First-principles data

According to PBEsol+DMFT, HfMo₃V₂N₆ [P3m1] has a largest lasting moment of a d shell in the paramagnet of 0.422 μB, a largest instantaneous moment of a d shell of 1.779 μB and a mass enhancement of the quasiparticles of 1.357.
According to PBEsol+DMFT, VSeS [Pm] has a largest lasting moment of a d shell in the paramagnet of 0.540 μB, a largest instantaneous moment of a d shell of 1.870 μB and a mass enhancement of the quasiparticles of 1.506.
At the PBEsol+DMFT level, SrCa₂CuSi₂O₈ [P-3m1] shows a largest lasting moment of a d shell in the paramagnet of 0.920 μB and a largest instantaneous moment of a d shell of 0.962 μB.
At the PBEsol+DMFT level, Co₈Ag [I4/mmm] shows a largest lasting moment of a d shell in the paramagnet of 0.914 μB, a largest instantaneous moment of a d shell of 1.649 μB and a mass enhancement of the quasiparticles of 2.409.
At the PBEsol+DMFT level, V4Fe5Ge [P4/mmm] shows a largest lasting moment of a d shell in the paramagnet of 0.972 μB, a largest instantaneous moment of a d shell of 1.953 μB and a mass enhancement of the quasiparticles of 2.111.
At the PBEsol+DMFT level, CrB-type NbB [Cmcm] (-1% uniaxial strain along [100]) shows a largest lasting moment of a d shell in the paramagnet of 0.021 μB, a largest instantaneous moment of a d shell of 1.682 μB and a mass enhancement of the quasiparticles of 1.068.
At the PBEsol+DMFT level, La2CuO4 [Cmce] (-1.5% biaxial strain in the (001) plane) shows a largest lasting moment of a d shell in the paramagnet of 0.798 μB and a largest instantaneous moment of a d shell of 0.921 μB.
At the PBEsol+DMFT level, Hf5Ru [P4/mmm] (on the lattice of Nb5Ru) shows a largest lasting moment of a d shell in the paramagnet of 0.104 μB, a largest instantaneous moment of a d shell of 1.470 μB and a mass enhancement of the quasiparticles of 1.020.
According to PBEsol+DMFT, Gd₂MoO₂ [I4/mmm] (-1% [001] uniaxial strain) has a largest lasting moment of a d shell in the paramagnet of 4.099 μB and a largest instantaneous moment of a d shell of 4.210 μB.
At the PBEsol+DMFT level, RuAl2 [Fm-3m] (on the lattice of PtAl2) shows a largest lasting moment of a d shell in the paramagnet of 0.043 μB, a largest instantaneous moment of a d shell of 1.362 μB and a mass enhancement of the quasiparticles of 1.098.
At the PBEsol+DMFT level, LiTi2C [R-3m] shows a largest lasting moment of a d shell in the paramagnet of 0.146 μB, a largest instantaneous moment of a d shell of 1.577 μB and a mass enhancement of the quasiparticles of 1.139.
According to PBEsol+DMFT, CrInTe₄ [P2/m] has a largest lasting moment of a d shell in the paramagnet of 3.066 μB and a largest instantaneous moment of a d shell of 3.338 μB.